DFT results

Within r2SCAN meta-GGA, AgPt3Sr4 (Pmm2, no. 25) is found to have a DOS(E_F) (with SOC) of 0.29 per eV per atom.